First-principles data

1. Ba3Ir(CN)3 [No. 176], at 300 K: r2SCAN 4ph percentage of the scattering rate of heat-carrying modes 19, coherence contribution to lattice thermal conductivity in percent 6
2. monoclinic Li2SO4, at 300 K: r2SCAN 4ph percentage of the scattering rate of heat-carrying modes 16, coherence contribution to lattice thermal conductivity in percent 7
3. quadruple perovskite CaCu3Mn4O12 [Im-3], at 600 K: r2SCAN+U 4ph percentage of the scattering rate of heat-carrying modes 9, coherence contribution to lattice thermal conductivity in percent 12
4. Tm(SO4)(OH) [No. 14], at 600 K: r2SCAN 4ph percentage of the scattering rate of heat-carrying modes 13, coherence contribution to lattice thermal conductivity in percent 40
5. KYBeF6 [No. 11], at 300 K: r2SCAN 4ph percentage of the scattering rate of heat-carrying modes 21, coherence contribution to lattice thermal conductivity in percent 35
6. RbGaCr2O8 [No. 12], at 300 K: r2SCAN 4ph percentage of the scattering rate of heat-carrying modes 11, coherence contribution to lattice thermal conductivity in percent 18
7. YbB2O4 [No. 60], at 300 K: r2SCAN 4ph percentage of the scattering rate of heat-carrying modes 10
8. Pd(NO3)2 [No. 14], at 300 K: r2SCAN+rVV10 4ph percentage of the scattering rate of heat-carrying modes 9, coherence contribution to lattice thermal conductivity in percent 6